Simulation summary

According to HSE06, the (001) surface of AgMg2InS4 (space group I-42m) (ending in half a plane of Mg over 2 S, from the bulk band edges) has an ionization potential (IP) of 6.17 eV.
At the r²SCAN+rVV10 level, KPrS2(10-14) surface (space group R-3m) (S termination above KPr, from the bulk band edges) (remark: 4f levels left out) shows an ionization potential (IP) of 5.13 eV.
At the HSE06 level, the (001) surface of KNd2CuS4 (space group Cmcm) (ending in S over Nd, from the bulk band edges) (remark: 4f levels left out) shows an ionization potential (IP) of 5.69 eV.
According to r²SCAN+rVV10, ordered Hg0.2Cd0.8Te(01-120) surface (space group R3m) (HgCd4Te5 termination above HgCd4Te5, from the bulk band edges) has an ionization potential (IP) of 5.35 eV.
According to HSE06, TlSn2Br5(102) surface (space group I4/mcm) (Sn termination above Br, from the bulk band edges) has an ionization potential (IP) of 6.50 eV.
According to HSE06, RbOH(130) surface (space group Cmc2_1) (RbH termination above O, from the bulk band edges) has an ionization potential (IP) of 4.31 eV.
According to HSE06, the (10-1) surface of Cs2RbFe(CN)6 (space group P21/c) (ending in N over C, N and N, from the bulk band edges) has an ionization potential (IP) of 7.99 eV.
At the HSE06 level, BaLa2Te4(001) surface (space group Cmcm) (Te termination above La, from the bulk band edges) shows an ionization potential (IP) of 5.35 eV.
According to HSE06, Y3Mg2TiS8(10-11) surface (space group R-3m) (a half layer of Y termination above Mg, from the bulk band edges) has an ionization potential (IP) of 4.97 eV.
At the r2SCAN level, RhSbS(100) surface (space group P2_13) (SbS termination above Rh, from the bulk band edges) shows an ionization potential (IP) of 5.42 eV.
At the HSE06 level, the (010) surface of Zr3WN6 (space group Cmc21) (ending in 2 N over N, from the bulk band edges) shows an ionization potential (IP) of 6.71 eV.
According to r2SCAN, the (20-1) surface of CaMg2F6 (space group C2/m) (ending in F over Mg, from the bulk band edges) has an ionization potential (IP) of 9.17 eV.